Calculated properties

(11-20)-oriented trigonal SrCaAg2As2 surface (#164), 6.7 Å slab | hybrid DFT (HSE06) | electron affinity 3.77 eV